DFT results

Formula	Space group	Method	Bulk modulus [GPa]
SrGa2Bi	P21/m	r²SCAN+rVV10	40
C13H11NO4	P-1	r²SCAN+rVV10	13
ZnIn2	I4/mcm	r2SCAN meta-GGA	50
Zr2FeNiSb2	I-42d	r2SCAN meta-GGA	141
CoRhAs	Pnma	r2SCAN meta-GGA	203
Cu3NiCr8S16	R3m	r2SCAN meta-GGA	94
Sr3GeTe4	Pmn21	r²SCAN+rVV10	34
In5SnSb3Te	P1	r²SCAN+rVV10	43
Bi3AlS6	Cmc21	r²SCAN+rVV10	61
Cu6AuGa	P-6m2	r2SCAN meta-GGA	155
La2Cu(SeO3)4	P21/c	r2SCAN meta-GGA	52
ZnZrTe2	Amm2	r2SCAN meta-GGA	60